Calculated properties

Crystal; Functional; Remark; Electronic energy change of the reaction, ΔE [eV]; Free energy of reaction, ΔGr, at 200 °C and a partial pressure of 1 bar for each gas [eV]; Free energy of reaction, ΔGr, at 300 °C and a partial pressure of 1 bar for each gas [eV]; Free energy of reaction, ΔGr, at 400 °C and a partial pressure of 1 bar for each gas [eV]
reaction 19/6 NiAl(s) + NiCl2(g) → 5/6 Ni5Al3(s) + 2/3 AlCl3(s); RPBE//rev-vdW-DF2; this method missed its lab check, putting depositions too far uphill; -2.56; -1.48; -1.27; -1.06
reaction [NiCl2]2(g) + 8/7 SiH3CH3(g) → Ni2Si(s) + 1/7 SiCl4(g) + 8/7 CH3(g) + 24/7 HCl(g); r²SCAN+rVV10//rev-vdW-DF2; this method missed its lab check, putting depositions too far uphill; -0.91; -2.31; -2.57; -2.83